Relaxed structures from a DFT study of N on Si's site at the perfect 60° dislocation in Si (Fd-3m)

They can include metastable forms and reference structures, such as a clean host or a free molecule. Learned potentials proposed many of the starting structures, and made any amorphous part.

The defect in the dipole's cell (NSi575, charge +1), relaxed in r2SCAN:
576
Lattice="18.2425 -18.9558 -1.0481 21.6862 18.9558 0.6063 0 0 15.3992" pbc="T T T"
Si 23.875 -0.312 -0.19
Si 26.042 0.538 -0.206
Si 17.632 -2.758 -0.063
Si 19.81 -16.206 0.01
Si 22.099 -15.405 0.023
Si 20.066 -6.701 0.049
Si 22.282 -5.892 0.046
Si 15.482 -3.595 0.006
Si 22.137 -3.514 -0.038
Si 24.357 -2.675 -0.021
Si 15.463 -15.429 0.068
Si 15.637 -13.077 0.136
Si 22.271 -13.035 0.071
Si 24.546 -12.27 0.111
Si 17.845 -12.245 0.089
Si 17.898 -9.882 0.106
Si 24.595 -9.873 0.107
Si 20.111 -9.07 0.081
Si 13.502 -6.828 0.146
Si 26.847 -6.644 0.119
Si 15.645 -5.947 0.085
Si 29.102 -3.298 0.134
Si 11.297 -3.183 0.143
Si 13.544 -9.144 0.173
Si 26.852 -9.073 0.166
Si 29.098 -5.755 0.182
Si 11.343 -9.871 0.343
Si 31.531 -2.621 0.344
Si 10.892 -0.934 0.329
Si 32.182 -0.297 0.434
Si 9.126 -6.152 0.48
Si 38.782 -0.427 0.512
Si 34.471 0.406 0.516
Si 6.913 -6.795 0.601
Si 9.143 -3.865 0.585
Si 34.922 2.741 0.73
Si 4.989 -2.752 0.756
Si 30.739 3.887 0.839
Si 33.044 6.784 0.881
Si 5.429 -0.415 0.969
Si 7.705 0.306 1.038
Si 1.136 0.406 0.974
Si 30.83 6.16 1.008
Si 28.989 0.988 1.137
Si 8.396 2.617 1.133
Si 28.524 3.271 1.069
Si 28.598 9.853 1.14
Si 10.845 3.288 1.342
Si 10.842 5.742 1.295
Si 26.471 6.708 1.296
Si 13.088 9.06 1.313
Si 26.428 9.057 1.267
Si 24.306 13.052 1.349
Si 24.544 3.606 1.442
Si 17.681 5.912 1.432
Si 24.294 5.942 1.404
Si 13.096 6.633 1.359
Si 19.892 6.711 1.431
Si 19.838 9.073 1.4
Si 15.344 9.862 1.373
Si 22.049 9.874 1.376
Si 22.097 12.233 1.394
Si 15.39 12.258 1.37
Si 17.664 13.02 1.412
Si 24.458 15.407 1.419
Si 15.633 2.726 1.494
Si 22.373 2.755 1.505
Si 17.844 3.548 1.512
Si 17.828 15.389 1.461
Si 20.114 16.185 1.475
Si 13.979 -0.456 1.673
Si 20.552 -0.402 1.72
Si 16.119 0.389 1.661
Si 22.731 0.419 1.73
Si 27.18 -0.279 1.755
Si 18.743 -15.403 1.947
Si 18.766 -3.559 1.877
Si 25.558 -3.477 1.938
Si 14.38 -2.806 1.925
Si 20.952 -2.748 1.866
Si 16.501 -16.238 1.97
Si 18.926 -13.041 2.003
Si 21.166 -12.236 1.996
Si 21.223 -9.866 2.005
Si 16.799 -9.093 2.035
Si 23.461 -9.073 2.02
Si 16.744 -6.739 2.01
Si 23.429 -6.688 1.983
Si 18.93 -5.92 1.965
Si 25.663 -5.869 2.018
Si 12.367 -3.904 2.048
Si 27.801 -2.593 1.995
Si 14.577 -12.256 2.068
Si 14.613 -9.919 2.095
Si 27.975 -9.922 2.109
Si 30.231 -6.618 2.133
Si 12.439 -6.186 2.124
Si 32.518 -5.875 2.24
Si 10.241 -9.158 2.309
Si 32.635 -3.485 2.277
Si 34.982 -2.76 2.345
Si 31.125 0.761 2.251
Si 10.233 -6.859 2.368
Si 35.477 -0.426 2.433
Si 5.868 -5.975 2.55
Si 8.125 -2.957 2.546
Si 37.751 0.38 2.453
Si 5.939 -3.646 2.646
Si 31.666 2.983 2.742
Si 33.897 3.634 2.652
Si 10.846 -0.897 2.775
Si 34.055 5.957 2.781
Si 2.181 -0.406 2.899
Si 4.47 0.4 2.937
Si 8.566 -0.673 2.958
Si 4.944 2.739 2.996
Si 29.718 6.838 2.982
Si 29.702 9.138 3.041
Si 7.294 3.462 3.061
Si 7.418 5.854 3.093
Si 9.709 6.597 3.197
Si 11.964 9.902 3.219
Si 25.332 9.878 3.2
Si 25.358 12.218 3.243
Si 12.155 2.624 3.322
Si 27.627 3.743 3.253
Si 14.29 5.876 3.305
Si 27.554 6.056 3.25
Si 16.524 6.692 3.344
Si 23.19 6.731 3.326
Si 16.483 9.072 3.308
Si 23.142 9.08 3.292
Si 18.722 9.859 3.325
Si 18.773 12.228 3.334
Si 21.014 13.026 3.33
Si 19.026 2.752 3.448
Si 25.555 2.805 3.415
Si 14.405 3.494 3.383
Si 21.22 3.563 3.425
Si 21.012 5.917 3.361
Si 21.187 15.386 3.389
Si 23.433 16.21 3.372
Si 12.693 0.305 3.501
Si 17.23 -0.419 3.627
Si 19.396 0.405 3.618
Si 23.926 -0.386 3.68
Si 26.087 0.497 3.681
Si 22.115 -3.549 3.812
Si 17.642 -2.762 3.793
Si 24.331 -2.734 3.834
Si 19.803 -16.205 3.863
Si 15.427 -15.429 3.893
Si 22.091 -15.399 3.872
Si 22.267 -13.032 3.92
Si 17.836 -12.253 3.936
Si 20.102 -9.083 3.928
Si 20.054 -6.717 3.895
Si 15.647 -5.953 3.941
Si 22.268 -5.918 3.894
Si 15.494 -3.598 3.85
Si 11.223 -2.996 3.858
Si 15.623 -13.076 3.974
Si 24.542 -12.268 3.957
Si 17.889 -9.891 3.954
Si 24.592 -9.873 3.954
Si 26.848 -9.075 4.013
Si 26.841 -6.647 3.967
Si 29.09 -5.761 4.027
Si 29.084 -3.308 3.978
Si 13.548 -9.177 4.055
Si 13.517 -6.867 4.05
Si 11.341 -9.896 4.202
Si 31.496 -2.631 4.182
Si 32.017 -0.286 4.193
Si 9.139 -6.095 4.321
Si 34.37 0.416 4.315
Si 6.926 -6.756 4.447
Si 9.138 -3.797 4.412
Si 38.789 -0.432 4.365
Si 34.871 2.744 4.547
Si 5.015 -2.757 4.62
Si 33.014 6.753 4.743
Si 1.122 0.407 4.819
Si 30.78 3.805 4.783
Si 5.53 -0.429 4.858
Si 30.799 6.1 4.872
Si 7.877 0.285 4.975
Si 8.431 2.622 4.993
Si 28.603 9.892 4.989
Si 10.85 5.747 5.15
Si 26.427 6.851 5.143
Si 26.402 9.159 5.13
Si 10.863 3.296 5.201
Si 24.297 5.945 5.243
Si 13.102 6.635 5.211
Si 13.091 9.061 5.164
Si 19.841 9.071 5.25
Si 15.346 9.862 5.224
Si 22.053 9.875 5.225
Si 22.101 12.234 5.245
Si 15.392 12.257 5.221
Si 24.319 13.035 5.198
Si 15.629 2.726 5.338
Si 28.697 2.988 5.265
Si 24.452 3.594 5.331
Si 17.679 5.908 5.283
Si 19.891 6.706 5.284
Si 17.667 13.016 5.262
Si 17.831 15.383 5.311
Si 24.477 15.396 5.275
Si 20.114 16.181 5.324
Si 22.31 2.754 5.381
Si 17.85 3.542 5.357
Si 13.849 -0.5 5.496
Si 16.018 0.378 5.496
Si 22.714 0.411 5.547
Si 20.553 -0.414 5.554
Si 18.765 -3.571 5.732
Si 20.947 -2.76 5.716
Si 27.243 -0.32 5.672
Si 16.462 -16.233 5.811
Si 18.719 -15.408 5.794
Si 21.159 -12.245 5.847
Si 23.417 -6.706 5.834
Si 18.933 -5.929 5.817
Si 12.296 -3.734 5.811
Si 25.541 -3.509 5.793
Si 14.384 -2.809 5.763
Si 18.916 -13.047 5.852
Si 14.588 -12.274 5.925
Si 21.214 -9.875 5.855
Si 16.802 -9.096 5.887
Si 23.454 -9.087 5.871
Si 16.749 -6.74 5.862
Si 12.391 -6.059 5.94
Si 25.652 -5.892 5.872
Si 27.787 -2.639 5.854
Si 14.629 -9.948 5.957
Si 27.975 -9.917 5.958
Si 30.229 -6.612 5.981
Si 10.243 -9.14 6.149
Si 32.516 -5.865 6.085
Si 32.633 -3.47 6.118
Si 10.225 -6.838 6.208
Si 34.978 -2.753 6.186
Si 35.433 -0.413 6.241
Si 31.35 0.659 6.224
Si 37.725 0.384 6.282
Si 5.884 -5.96 6.41
Si 8.187 -2.951 6.421
Si 29.075 0.901 6.392
Si 5.983 -3.63 6.513
Si 33.975 3.627 6.539
Si 31.789 2.938 6.643
Si 34.066 5.952 6.635
Si 2.162 -0.412 6.728
Si 4.431 0.408 6.747
Si 4.943 2.741 6.835
Si 29.706 6.856 6.825
Si 8.769 -0.727 6.917
Si 7.294 3.476 6.899
Si 7.417 5.864 6.937
Si 29.704 9.155 6.882
Si 9.708 6.603 7.045
Si 27.57 3.878 7.131
Si 27.509 6.161 7.063
Si 23.144 9.085 7.145
Si 11.964 9.907 7.068
Si 25.329 9.904 7.088
Si 25.367 12.239 7.116
Si 12.164 2.594 7.182
Si 14.412 3.484 7.239
Si 14.289 5.869 7.158
Si 21.017 5.915 7.214
Si 16.523 6.686 7.196
Si 23.198 6.733 7.169
Si 16.484 9.067 7.158
Si 18.723 9.855 7.176
Si 18.773 12.223 7.185
Si 21.014 13.022 7.18
Si 21.181 15.381 7.237
Si 23.424 16.199 7.214
Si 19.007 2.747 7.311
Si 25.559 2.788 7.251
Si 21.189 3.556 7.3
Si 17.225 -0.419 7.445
Si 12.758 0.279 7.427
Si 23.817 -0.407 7.512
Si 19.402 0.4 7.452
Si 25.952 0.438 7.497
Si 17.631 -2.761 7.638
Si 19.804 -16.209 7.703
Si 22.095 -15.408 7.718
Si 20.049 -6.725 7.749
Si 22.261 -5.928 7.746
Si 15.481 -3.596 7.706
Si 22.106 -3.563 7.663
Si 24.314 -2.743 7.681
Si 15.443 -15.434 7.776
Si 15.626 -13.084 7.836
Si 22.268 -13.038 7.769
Si 17.835 -12.255 7.788
Si 24.544 -12.274 7.81
Si 17.887 -9.894 7.806
Si 24.593 -9.878 7.806
Si 20.099 -9.088 7.781
Si 13.502 -6.831 7.846
Si 26.843 -6.65 7.818
Si 15.645 -5.95 7.786
Si 29.094 -3.305 7.835
Si 11.301 -3.176 7.844
Si 13.541 -9.149 7.876
Si 26.849 -9.077 7.865
Si 29.095 -5.759 7.882
Si 11.342 -9.878 8.044
Si 31.53 -2.632 8.048
Si 10.894 -0.928 8.032
Si 32.21 -0.32 8.146
Si 9.13 -6.141 8.183
Si 38.776 -0.427 8.207
Si 34.481 0.398 8.217
Si 6.915 -6.783 8.306
Si 9.146 -3.856 8.288
Si 34.898 2.735 8.445
Si 4.99 -2.755 8.458
Si 30.773 3.847 8.613
Si 33.02 6.772 8.584
Si 5.429 -0.417 8.669
Si 7.705 0.306 8.739
Si 1.132 0.401 8.669
Si 30.806 6.132 8.709
Si 29.027 0.922 8.844
Si 8.398 2.616 8.832
Si 28.598 9.869 8.843
Si 10.847 3.288 9.041
Si 10.843 5.743 8.995
Si 26.436 6.813 9.032
Si 13.089 9.06 9.012
Si 26.403 9.129 9.01
Si 28.628 3.163 9.084
Si 17.684 5.912 9.135
Si 24.295 5.937 9.091
Si 13.097 6.633 9.058
Si 19.895 6.707 9.134
Si 19.841 9.071 9.103
Si 15.345 9.864 9.071
Si 22.052 9.876 9.078
Si 22.098 12.233 9.096
Si 15.39 12.261 9.068
Si 17.665 13.021 9.109
Si 24.312 13.038 9.063
Si 24.461 15.396 9.125
Si 15.644 2.726 9.202
Si 22.319 2.746 9.243
Si 17.859 3.547 9.225
Si 24.462 3.588 9.165
Si 17.827 15.39 9.158
Si 20.114 16.184 9.172
Si 13.981 -0.457 9.376
Si 20.542 -0.414 9.425
Si 27.176 -0.3 9.44
Si 16.122 0.388 9.364
Si 22.718 0.404 9.43
Si 18.745 -15.405 9.643
Si 18.759 -3.569 9.58
Si 25.544 -3.5 9.638
Si 14.381 -2.807 9.627
Si 20.943 -2.761 9.566
Si 16.506 -16.241 9.666
Si 18.925 -13.044 9.7
Si 21.164 -12.241 9.695
Si 21.219 -9.872 9.705
Si 16.794 -9.1 9.737
Si 23.457 -9.082 9.721
Si 16.739 -6.746 9.712
Si 23.421 -6.701 9.683
Si 18.924 -5.929 9.667
Si 25.655 -5.885 9.719
Si 12.367 -3.905 9.748
Si 27.784 -2.611 9.694
Si 14.569 -12.266 9.769
Si 14.608 -9.928 9.797
Si 27.974 -9.922 9.809
Si 30.23 -6.619 9.832
Si 12.438 -6.188 9.824
Si 32.518 -5.878 9.942
Si 10.238 -9.161 10.007
Si 32.636 -3.49 9.98
Si 34.983 -2.763 10.045
Si 31.141 0.711 9.969
Si 10.232 -6.862 10.068
Si 35.482 -0.431 10.137
Si 8.124 -2.956 10.249
Si 37.754 0.378 10.155
Si 5.866 -5.974 10.257
Si 5.938 -3.645 10.351
Si 33.893 3.611 10.401
Si 10.846 -0.899 10.478
Si 31.668 2.939 10.51
Si 34.047 5.939 10.477
Si 2.178 -0.406 10.597
Si 4.468 0.4 10.636
Si 8.566 -0.673 10.659
Si 4.942 2.739 10.692
Si 29.713 6.837 10.682
Si 29.699 9.136 10.738
Si 7.294 3.462 10.758
Si 7.417 5.854 10.792
Si 27.547 6.062 10.943
Si 9.708 6.597 10.896
Si 11.963 9.901 10.918
Si 12.155 2.623 11.022
Si 14.29 5.875 11.005
Si 16.525 6.692 11.045
Si 23.193 6.733 11.012
Si 16.483 9.072 11.007
Si 23.141 9.081 10.997
Si 18.722 9.859 11.025
Si 25.332 9.877 10.96
Si 18.773 12.228 11.033
Si 25.358 12.218 10.978
Si 21.014 13.026 11.031
Si 25.56 2.803 11.105
Si 14.405 3.493 11.084
Si 21.016 5.915 11.067
Si 21.186 15.387 11.088
Si 23.432 16.209 11.072
Si 12.693 0.303 11.203
Si 19.036 2.751 11.179
Si 21.233 3.562 11.173
Si 27.627 3.754 11.158
Si 17.231 -0.422 11.331
Si 19.397 0.402 11.324
Si 23.93 -0.388 11.375
Si 26.092 0.495 11.366
Si 22.115 -3.55 11.512
Si 17.64 -2.765 11.496
Si 24.331 -2.735 11.532
Si 19.809 -16.202 11.559
Si 15.457 -15.432 11.599
Si 22.095 -15.398 11.571
Si 22.268 -13.031 11.619
Si 17.841 -12.252 11.634
Si 20.104 -9.083 11.628
Si 20.055 -6.717 11.596
Si 15.643 -5.957 11.643
Si 22.268 -5.918 11.594
Si 15.492 -3.602 11.553
Si 11.22 -3.002 11.558
Si 15.63 -13.078 11.671
Si 24.543 -12.267 11.658
Si 17.892 -9.891 11.654
Si 24.593 -9.873 11.655
Si 26.849 -9.075 11.714
Si 26.841 -6.647 11.668
Si 29.091 -5.762 11.728
Si 29.085 -3.31 11.673
Si 13.541 -9.184 11.756
Si 13.513 -6.874 11.751
Si 11.333 -9.909 11.9
Si 31.501 -2.636 11.889
Si 32.033 -0.295 11.911
Si 9.135 -6.104 12.02
Si 34.384 0.408 12.029
Si 9.135 -3.804 12.113
Si 38.791 -0.433 12.068
Si 6.922 -6.766 12.151
Si 5.013 -2.754 12.322
Si 34.914 2.731 12.26
Si 33.019 6.741 12.438
Si 1.122 0.411 12.518
Si 30.676 3.81 12.541
Si 5.529 -0.427 12.558
Si 30.802 6.096 12.566
Si 7.875 0.286 12.675
Si 8.429 2.623 12.693
Si 28.6 9.88 12.689
Si 10.848 5.746 12.849
Si 10.859 3.296 12.899
Si 24.297 5.956 12.934
Si 13.1 6.635 12.909
Si 26.468 6.744 12.9
Si 13.09 9.061 12.864
Si 26.427 9.088 12.877
Si 15.345 9.861 12.924
Si 22.05 9.874 12.928
Si 22.098 12.234 12.947
Si 15.392 12.255 12.922
Si 24.312 13.047 12.912
Si 15.621 2.722 13.042
Si 17.678 5.907 12.984
Si 19.891 6.706 12.985
Si 19.837 9.071 12.952
Si 17.666 13.016 12.962
Si 17.831 15.382 13.011
Si 24.473 15.406 12.982
Si 20.113 16.182 13.023
Si 22.388 2.764 13.127
Si 17.84 3.54 13.066
Si 24.555 3.623 13.056
Si 13.845 -0.509 13.197
Si 16.013 0.373 13.197
Si 22.732 0.422 13.247
Si 20.565 -0.402 13.258
Si 28.535 3.11 13.297
Si 18.772 -3.563 13.433
Si 20.956 -2.747 13.416
Si 27.258 -0.301 13.353
Si 16.49 -16.234 13.514
Si 18.738 -15.404 13.496
Si 21.165 -12.239 13.548
Si 23.425 -6.692 13.534
Si 18.939 -5.921 13.517
Si 12.285 -3.754 13.511
Si 25.555 -3.487 13.491
Si 14.374 -2.821 13.463
Si 18.923 -13.042 13.552
Si 14.604 -12.267 13.623
Si 21.22 -9.867 13.556
Si 16.808 -9.09 13.587
Si 23.46 -9.077 13.573
Si 16.755 -6.735 13.563
Si 12.373 -6.085 13.64
Si 25.66 -5.876 13.573
Si 27.804 -2.622 13.551
Si 14.636 -9.942 13.656
Si 27.975 -9.917 13.659
Si 30.23 -6.612 13.681
Si 10.206 -9.194 13.847
Si 32.517 -5.868 13.788
Si 32.636 -3.475 13.821
Si 10.201 -6.878 13.905
Si 34.981 -2.756 13.889
Si 31.341 0.713 13.914
Si 35.441 -0.418 13.952
Si 37.734 0.384 13.989
Si 5.882 -5.962 14.109
Si 8.186 -2.955 14.121
Si 29.052 0.942 14.131
Si 5.982 -3.631 14.213
Si 34.006 3.64 14.226
Si 31.817 2.976 14.327
Si 34.084 5.962 14.331
Si 2.161 -0.402 14.429
Si 4.431 0.412 14.447
Si 4.944 2.745 14.536
Si 29.666 6.753 14.522
Si 8.767 -0.729 14.616
Si 7.295 3.477 14.6
Si 7.417 5.865 14.637
Si 29.652 9.081 14.58
Si 9.708 6.604 14.745
Si 27.533 5.789 14.785
Si 23.145 9.081 14.846
Si 11.964 9.906 14.768
Si 25.334 9.891 14.789
Si 25.368 12.232 14.817
Si 12.156 2.591 14.88
Si 14.399 3.482 14.936
N 27.58 3.865 14.875
Si 14.285 5.867 14.857
Si 21.019 5.917 14.914
Si 16.519 6.686 14.895
Si 23.203 6.73 14.872
Si 16.48 9.067 14.857
Si 18.718 9.857 14.875
Si 18.77 12.224 14.885
Si 21.009 13.023 14.88
Si 21.18 15.383 14.937
Si 23.418 16.214 14.915
Si 19.012 2.748 15.009
Si 25.867 2.964 14.95
Si 21.199 3.559 14.999
Si 17.226 -0.417 15.144
Si 12.754 0.276 15.124
Si 19.403 0.403 15.15
